Crystal, Space group, Functional, Remark, Result
AuVS2, P63/mmc, DFT-r2SCAN, -, ρ 7.55 g/cm3; decomposition energy (negative if stable) -22 meV atom⁻¹; cohesion energy 4.34 eV per atom
BaErCuS3, Cmcm, DFT-HSE06, 4f levels left out, theoretical direct gap Eg^dir 2.28 eV